- TiS2 (P-3m1): PBE+D3(BJ) cell parameter a 3.359 angstrom, cell parameter along the c axis 5.521 angstrom, volumetric mass density 3.446 g/cm^3, mean nearest-neighbour distance 2.409 angstrom, shortest S–X distance (X in the first shell) 2.409 angstrom, longest S bond length in the first coordination shell 2.409 angstrom; vs measured: a = 3.407, c = 5.695 Å (CdI2 type, single crystal, X-ray diffraction), density = 3.27 g/cm³ (C6)
- AlInO3 (R3c, rhombohedral), uniaxial [1-100] strain of +1.5%: PET-OMAD-S (machine-learned potential) volume per atom 10.3 Å³ per atom
- hexagonal BaZrSe3 (P63/mmc): TPSS calculated energy band gap 0.00 eV
- HfTiSr2O6 (I4/m, tetragonal): r²SCAN (remark: doubtful: it includes the strain energy of another functional's geometry) formation energy per atom -3.61 eV atom⁻¹